Computed values

Compound & Space group & Method & Average electron effective mass [m_e] \\
\hline
Li$_{2}$Ba$_{2}$Pb$_{7}$(P$_{4}$O$_{13}$)$_{2}$(P$_{2}$O$_{7}$)$_{2}$ & P-1, triclinic & r2SCAN & 2.90 \\
La$_{3}$Te$_{4}$Br & Pnma, orthorhombic & r2SCAN+rVV10 & 0.48 \\
Na$_{3}$Ca$_{2}$RhO$_{6}$ & C2/m, monoclinic & r2SCAN & 13.00 \\
CaAl$_{4}$Si$_{2}$O$_{10}$(OH)$_{2}$ & Cc, monoclinic & r2SCAN & 0.45 \\
CaCrPa$_{2}$O$_{8}$ & Cmmm, orthorhombic & r2SCAN & 5.70 \\
Ca4As2S & I-42d & r2SCAN & 1.50 \\
K$_{3}$Sn$_{2}$Br$_{7}$ & I4/mmm, tetragonal & r2SCAN+rVV10 & 0.26 \\
SmYO$_{2}$S & P3m1, trigonal & r2SCAN & 0.68 \\
Li4CaBi2 & R-3m & r2SCAN & 0.37 \\
Rb$_{3}$La$_{2}$YS$_{6}$ & C2/m, monoclinic & r2SCAN+rVV10 & 0.65 \\
TlSrO$_{2}$Br & P2$_{1}$/m, monoclinic & r2SCAN+rVV10 & 0.59 \\
TlSeS$_{2}$ & P1, triclinic & r2SCAN+rVV10 & 0.59 \\
C9H21CuIN3 & P-1 & r2SCAN+rVV10 & 2.20 \\
RbPuO3Cl & P21/m & r2SCAN & 13.00 \\
KPaVO$_{4}$ & Imma, orthorhombic & r2SCAN+U & 12.00 \\
AgBiMoO$_{5}$ & C2/c, monoclinic & r2SCAN & 0.99 \\